First-principles data

Crystal & Space group & System & Functional & Unit-cell parameter a [Å] & Unit-cell parameter b [Å] & Unit-cell parameter c [Å] & Theoretical density [g/cm³] & Nearest-neighbor distance averaged over all atoms [Å] & Distance from boron to the closest atom in its first coordination shell [Å] \\
\hline
AlB₂N₃ & Fmm2, no. 42 & under 1.5 GPa & rev-vdW-DF2 & 2.677 & 6.476 & 14.31 & 2.427 & 1.495 & 1.428 \\